Computed values

ordered Cs₀.₅Rb₁.₅CdPb (Pm, #6) by DFT-HSE06 -> mixing energy relative to Cs₂CdPb and Rb₂CdPb in the Cmcm structure 2.387 meV/atom